formula & symmetry & method & result \\
\hline
Bi$_{6}$Sr$_{4}$O$_{19}$ & #197 & r²SCAN+rVV10 & incompressibility 48 GPa \\
Ga$_{2}$In$_{5}$N$_{7}$ & #4 & DD-RSH-CAM with spin-orbit coupling & computed bandgap difference (lowest direct − fundamental, DD-RSH-CAM) 0.00 eV \\
Mg2Ti7O2N7 & I4/mmm & a learned potential, on a structure that the potential relaxed and DFT didn't & V$_{MLIP}$ (MLIP-relaxed geometry, not DFT-relaxed) 9.39 Å³/atom; MLIP formation energy (MLIP-relaxed structure, no DFT relaxation) -2.052 eV per atom; machine-learned force field energy above the hull of competing phases (MLFF-optimised geometry, not optimised by DFT) 39 meV per atom \\
Al$_{16}$Ag$_{16}$GeTe$_{7}$S$_{24}$ & #3 & r²SCANh & computed E$_{g}$^SOC 1.16 eV; crystal density 4.36 g/cm^3; formation energy with respect to competing phases 79 meV per atom \\